Calculated properties

1. SmCrB4 (Pbam): r2SCAN meta-GGA orbital-resolved DOS at E_F for Sm 5d (eV⁻¹ per Sm atom) 0.10, orbital-resolved DOS at E_F for Cr 3d (eV⁻¹ per Cr atom) 0.12, orbital-resolved DOS at E_F for B 2p (eV⁻¹ per B atom) 0.015
2. Ti4AuC2Bi (P-6m2): r2SCAN meta-GGA orbital-resolved DOS at E_F for Ti 3d (eV⁻¹ per Ti atom) 0.91, orbital-resolved DOS at E_F for Au 5d (eV⁻¹ per Au atom) 0.10, orbital-resolved DOS at E_F for C 2p (eV⁻¹ per C atom) 0.076, orbital-resolved DOS at E_F for Bi 6s (eV⁻¹ per Bi atom) 0.018, orbital-resolved DOS at E_F for Bi 6p (eV⁻¹ per Bi atom) 0.18
3. YTa3C4 (Cmmm): r2SCAN meta-GGA orbital-resolved DOS at E_F for Y 4d (eV⁻¹ per Y atom) 0.19, orbital-resolved DOS at E_F for Ta 5d (eV⁻¹ per Ta atom) 0.43, orbital-resolved DOS at E_F for C 2p (eV⁻¹ per C atom) 0.15
4. Pt3AuAs8 (R-3): r2SCAN meta-GGA orbital-resolved DOS at E_F for Pt 5d (eV⁻¹ per Pt atom) 0.28, orbital-resolved DOS at E_F for Au 5d (eV⁻¹ per Au atom) 0.31, orbital-resolved DOS at E_F for As 4s (eV⁻¹ per As atom) 0.078, orbital-resolved DOS at E_F for As 4p (eV⁻¹ per As atom) 0.26
5. La5Sn (C2/m): r2SCAN meta-GGA orbital-resolved DOS at E_F for La 5d (eV⁻¹ per La atom) 1.16, orbital-resolved DOS at E_F for La 4f (eV⁻¹ per La atom) 0.13, orbital-resolved DOS at E_F for Sn 5s (eV⁻¹ per Sn atom) 0.028, orbital-resolved DOS at E_F for Sn 5p (eV⁻¹ per Sn atom) 0.33
6. Ir8PdZnB6 (Pmmm): r2SCAN meta-GGA orbital-resolved DOS at E_F for Ir 5d (eV⁻¹ per Ir atom) 0.48, orbital-resolved DOS at E_F for Pd 4d (eV⁻¹ per Pd atom) 1.00, orbital-resolved DOS at E_F for Zn 3d (eV⁻¹ per Zn atom) 0.012, orbital-resolved DOS at E_F for B 2p (eV⁻¹ per B atom) 0.11
7. MnRhO4 (P21/c): r²SCAN+U orbital-resolved DOS at E_F for Mn 3d (eV⁻¹ per Mn atom) 0.039, orbital-resolved DOS at E_F for Rh 4d (eV⁻¹ per Rh atom) 0.31, orbital-resolved DOS at E_F for O 2p (eV⁻¹ per O atom) 0.079
8. YPd8P2 (C2/m): r2SCAN meta-GGA orbital-resolved DOS at E_F for Y 4d (eV⁻¹ per Y atom) 0.37, orbital-resolved DOS at E_F for Pd 4d (eV⁻¹ per Pd atom) 0.30, orbital-resolved DOS at E_F for P 3p (eV⁻¹ per P atom) 0.42
9. CaNi2In3 (Cmcm): r2SCAN meta-GGA orbital-resolved DOS at E_F for Ca 3d (eV⁻¹ per Ca atom) 0.29, orbital-resolved DOS at E_F for Ni 3d (eV⁻¹ per Ni atom) 0.59, orbital-resolved DOS at E_F for In 5s (eV⁻¹ per In atom) 0.043, orbital-resolved DOS at E_F for In 5p (eV⁻¹ per In atom) 0.32
10. Sr6RhPt (P-31c): r2SCAN meta-GGA orbital-resolved DOS at E_F for Sr 4d (eV⁻¹ per Sr atom) 0.54, orbital-resolved DOS at E_F for Rh 4d (eV⁻¹ per Rh atom) 0.14, orbital-resolved DOS at E_F for Pt 5d (eV⁻¹ per Pt atom) 0.054
11. Ba2CaAg2 (P4/mbm): r2SCAN meta-GGA orbital-resolved DOS at E_F for Ba 5d (eV⁻¹ per Ba atom) 0.81, orbital-resolved DOS at E_F for Ca 3d (eV⁻¹ per Ca atom) 0.50, orbital-resolved DOS at E_F for Ag 4d (eV⁻¹ per Ag atom) 0.021
12. ordered W0.5Mo0.5Be2 (P-3m1): r2SCAN meta-GGA orbital-resolved DOS at E_F for W 5d (eV⁻¹ per W atom) 0.49, orbital-resolved DOS at E_F for Mo 4d (eV⁻¹ per Mo atom) 0.54
13. PrAuPb (P63/mmc): r2SCAN meta-GGA orbital-resolved DOS at E_F for Pr 5d (eV⁻¹ per Pr atom) 0.61, orbital-resolved DOS at E_F for Au 5d (eV⁻¹ per Au atom) 0.071, orbital-resolved DOS at E_F for Pb 6s (eV⁻¹ per Pb atom) 0.016, orbital-resolved DOS at E_F for Pb 6p (eV⁻¹ per Pb atom) 0.14
14. ScRhIrGa (Pmmm): r2SCAN meta-GGA orbital-resolved DOS at E_F for Sc 3d (eV⁻¹ per Sc atom) 0.078, orbital-resolved DOS at E_F for Rh 4d (eV⁻¹ per Rh atom) 0.11, orbital-resolved DOS at E_F for Ir 5d (eV⁻¹ per Ir atom) 0.12, orbital-resolved DOS at E_F for Ga 4s (eV⁻¹ per Ga atom) 0.026, orbital-resolved DOS at E_F for Ga 4p (eV⁻¹ per Ga atom) 0.11
15. LiPtCd2 (Fm-3m): r2SCAN meta-GGA orbital-resolved DOS at E_F for Pt 5d (eV⁻¹ per Pt atom) 0.21, orbital-resolved DOS at E_F for Cd 4d (eV⁻¹ per Cd atom) 0.007
16. inverse Heusler Fe2CoGe: r2SCAN meta-GGA orbital-resolved DOS at E_F for Fe 3d (eV⁻¹ per Fe atom) 0.67, orbital-resolved DOS at E_F for Co 3d (eV⁻¹ per Co atom) 0.95, orbital-resolved DOS at E_F for Ge 4s (eV⁻¹ per Ge atom) 0.028, orbital-resolved DOS at E_F for Ge 4p (eV⁻¹ per Ge atom) 0.21
17. AgIn4Sn4 (I-42m): r2SCAN meta-GGA orbital-resolved DOS at E_F for Ag 4d (eV⁻¹ per Ag atom) 0.066, orbital-resolved DOS at E_F for In 5s (eV⁻¹ per In atom) 0.087, orbital-resolved DOS at E_F for In 5p (eV⁻¹ per In atom) 0.35, orbital-resolved DOS at E_F for Sn 5s (eV⁻¹ per Sn atom) 0.055, orbital-resolved DOS at E_F for Sn 5p (eV⁻¹ per Sn atom) 0.58
18. Ra4SbBr4 (C2/m): r²SCAN+rVV10 orbital-resolved DOS at E_F for Ra 6d (eV⁻¹ per Ra atom) 0.78, orbital-resolved DOS at E_F for Sb 5s (eV⁻¹ per Sb atom) 0.025, orbital-resolved DOS at E_F for Sb 5p (eV⁻¹ per Sb atom) 0.041, orbital-resolved DOS at E_F for Br 4p (eV⁻¹ per Br atom) 0.030
19. PtAlGe (F-43m): r2SCAN meta-GGA orbital-resolved DOS at E_F for Pt 5d (eV⁻¹ per Pt atom) 0.16, orbital-resolved DOS at E_F for Al 3p (eV⁻¹ per Al atom) 0.25, orbital-resolved DOS at E_F for Ge 4s (eV⁻¹ per Ge atom) 0.053, orbital-resolved DOS at E_F for Ge 4p (eV⁻¹ per Ge atom) 0.45
20. CaNi2Sn2 (I4/mmm): r2SCAN meta-GGA orbital-resolved DOS at E_F for Ca 3d (eV⁻¹ per Ca atom) 0.38, orbital-resolved DOS at E_F for Ni 3d (eV⁻¹ per Ni atom) 0.70, orbital-resolved DOS at E_F for Sn 5s (eV⁻¹ per Sn atom) 0.050, orbital-resolved DOS at E_F for Sn 5p (eV⁻¹ per Sn atom) 0.44
21. Zr4AlSi (P4/mcc): r2SCAN meta-GGA orbital-resolved DOS at E_F for Zr 4d (eV⁻¹ per Zr atom) 0.84, orbital-resolved DOS at E_F for Al 3p (eV⁻¹ per Al atom) 0.37, orbital-resolved DOS at E_F for Si 3p (eV⁻¹ per Si atom) 0.16
22. La2AuGe (P21/m): r2SCAN meta-GGA orbital-resolved DOS at E_F for La 5d (eV⁻¹ per La atom) 0.97, orbital-resolved DOS at E_F for La 4f (eV⁻¹ per La atom) 0.089, orbital-resolved DOS at E_F for Au 5d (eV⁻¹ per Au atom) 0.064, orbital-resolved DOS at E_F for Ge 4s (eV⁻¹ per Ge atom) 0.015, orbital-resolved DOS at E_F for Ge 4p (eV⁻¹ per Ge atom) 0.26
23. Sc3S4 (C2/m): r2SCAN meta-GGA orbital-resolved DOS at E_F for Sc 3d (eV⁻¹ per Sc atom) 0.78, orbital-resolved DOS at E_F for S 3p (eV⁻¹ per S atom) 0.048
24. MgAu2Al (P4/mmm): r2SCAN meta-GGA orbital-resolved DOS at E_F for Au 5d (eV⁻¹ per Au atom) 0.058, orbital-resolved DOS at E_F for Al 3p (eV⁻¹ per Al atom) 0.30
25. Ti3Mn4Al (P4/mmm): r2SCAN meta-GGA orbital-resolved DOS at E_F for Ti 3d (eV⁻¹ per Ti atom) 0.80, orbital-resolved DOS at E_F for Mn 3d (eV⁻¹ per Mn atom) 0.77, orbital-resolved DOS at E_F for Al 3p (eV⁻¹ per Al atom) 0.25
26. Hf2CoCu (Fm-3m): r2SCAN meta-GGA orbital-resolved DOS at E_F for Hf 5d (eV⁻¹ per Hf atom) 0.77, orbital-resolved DOS at E_F for Co 3d (eV⁻¹ per Co atom) 0.17, orbital-resolved DOS at E_F for Cu 3d (eV⁻¹ per Cu atom) 0.13
27. Ti4W2C3P3 (C2/c): r2SCAN meta-GGA orbital-resolved DOS at E_F for Ti 3d (eV⁻¹ per Ti atom) 0.54, orbital-resolved DOS at E_F for W 5d (eV⁻¹ per W atom) 0.52, orbital-resolved DOS at E_F for C 2p (eV⁻¹ per C atom) 0.061, orbital-resolved DOS at E_F for P 3p (eV⁻¹ per P atom) 0.078
28. LuNi4B (P6/mmm): r2SCAN meta-GGA orbital-resolved DOS at E_F for Lu 5d (eV⁻¹ per Lu atom) 0.26, orbital-resolved DOS at E_F for Lu 4f (eV⁻¹ per Lu atom) 0.003, orbital-resolved DOS at E_F for Ni 3d (eV⁻¹ per Ni atom) 0.36, orbital-resolved DOS at E_F for B 2p (eV⁻¹ per B atom) 0.24
29. CaAgBi (P-62m): r²SCAN+rVV10 orbital-resolved DOS at E_F for Ca 3d (eV⁻¹ per Ca atom) 0.003, orbital-resolved DOS at E_F for Ag 4d (eV⁻¹ per Ag atom) 0.001, orbital-resolved DOS at E_F for Bi 6s (eV⁻¹ per Bi atom) 0.001, orbital-resolved DOS at E_F for Bi 6p (eV⁻¹ per Bi atom) 0.009
30. TbMn6Ge6 (P6/mmm): r2SCAN meta-GGA orbital-resolved DOS at E_F for Tb 5d (eV⁻¹ per Tb atom) 0.25, orbital-resolved DOS at E_F for Mn 3d (eV⁻¹ per Mn atom) 0.39, orbital-resolved DOS at E_F for Ge 4s (eV⁻¹ per Ge atom) 0.008, orbital-resolved DOS at E_F for Ge 4p (eV⁻¹ per Ge atom) 0.10
31. Sc3Au4Zn2 (C2/m): r2SCAN meta-GGA orbital-resolved DOS at E_F for Sc 3d (eV⁻¹ per Sc atom) 0.88, orbital-resolved DOS at E_F for Au 5d (eV⁻¹ per Au atom) 0.068, orbital-resolved DOS at E_F for Zn 3d (eV⁻¹ per Zn atom) 0.006
32. Ca2Pd3PtSi4 (P-4m2): r2SCAN meta-GGA orbital-resolved DOS at E_F for Ca 3d (eV⁻¹ per Ca atom) 0.36, orbital-resolved DOS at E_F for Pd 4d (eV⁻¹ per Pd atom) 0.23, orbital-resolved DOS at E_F for Pt 5d (eV⁻¹ per Pt atom) 0.45, orbital-resolved DOS at E_F for Si 3p (eV⁻¹ per Si atom) 0.43